DFT results

Within PBEsol, the band of the bend of OH bonded to Hf and Si (the lower in wavenumber of 2 such; one mode per cell) at the reacting site before the step Hf-O-H* + ZrCl4 → Hf-O-ZrCl3* + HCl (earlier: HfCl4 binds at O-H and loses Cl as HCl, then H2O replaces the grafted group's Cl with OH, releasing HCl (three times)) on (101) surface of α-cristobalite SiO₂ with 4.9 Q³ silanols/nm² (1.6 nm² cell) (remark: not checked against measurements; less sure, as it couples to atoms that were held; rough, from few k-points) is found to have an IR intensity per cell summed over both in-plane directions of 140 km/mol. The band of the Si-P stretch of PH2 bonded to Si (mixed with the motion of the slab's own bonds; one mode per cell) at the reacting site after the step PH3(g) → PH2* + H* (at two neighbouring top atoms (bare Si and bare Si)) on otherwise H-covered Si(111) (1.2 nm² cell) was studied in rev-vdW-DF2 (remark: not checked against measurements; the product may have lower forms), where its out-of-plane IR intensity per cell equals 1.6 km/mol.